Calculated properties

- Ga1 Ge1 Na1 O4 (I-4): r²SCAN calculated E_gap 3.98 eV